formula; symmetry; system; method; result
LiAl2TaO6; Pnnm; -; MACE-MPA-0 (machine-learned potential); frequency of the lowest Γ-point optical mode (negative values denote imaginary frequencies) -274.6 cm-1
Cs2CaCl4; I4/mmm; -; r2SCAN; frequency of the lowest Γ-point optical mode (negative values denote imaginary frequencies) 38.89 cm-1
RbTlPdF3Br; Pm; -1% biaxial strain in the (001) plane; PBEsol; "frequency of the lowest Γ-point optical mode (negative values denote imaginary frequencies) 31.64 cm-1; average high-frequency dielectric constant 3.452; directionally averaged long-wavelength refractive index 1.858"
ScHgZnAl; F-43m; on the lattice of ScAgZnAl; PBEsol; frequency of the lowest Γ-point optical mode (negative values denote imaginary frequencies) 126.1 cm-1
Zr2PdAl3; R-3m; +1.5% uniaxial strain along [1-100]; PBEsol; frequency of the lowest Γ-point optical mode (negative values denote imaginary frequencies) 111.9 cm-1
Y6Zn3AlGa2; Immm; +3.6% uniaxial strain along [001], other dimensions held; PBEsol; frequency of the lowest Γ-point optical mode (negative values denote imaginary frequencies) 58.66 cm-1
β-TeO3; -; -; r2SCAN; "frequency of the lowest Γ-point optical mode (negative values denote imaginary frequencies) 228.8 cm-1; average κL at room temperature 60.39 W/(m K); lattice thermal conductivity κ⊥ (normal to c) at room temperature 51.39 W/(m K); c-axis component of the lattice thermal conductivity tensor at room temperature 78.40 W/(m K); mean κ_lat of the monoisotopic crystal at room temperature 62.73 W/(m K)"
Pb3SnS2Te2; P3m1; at 6 GPa; r2SCAN; frequency of the lowest Γ-point optical mode (negative values denote imaginary frequencies) -26.12 cm-1